Simulation summary

- w-AlN, substitutional hafnium impurity at the aluminum site next to an aluminum monovacancy, charge 0, spin 1, about Cs symmetry, nucleus: N with 4 Al at 1.89 to 1.90 Å, 2.9 Å from the atom with the most spin, mean of 2 alike: DD-PBE0 on HSE06 geometries ¹⁴N isotropic hyperfine coupling constant 2.00 MHz, ¹⁴N anisotropic hyperfine constant b (A∥ = a + 2b) 1.12 MHz, ¹⁴N quadrupole coupling constant e²qQ/h 0.03 MHz, net unpaired spin inside the atomic Voronoi polyhedron 0.037 electrons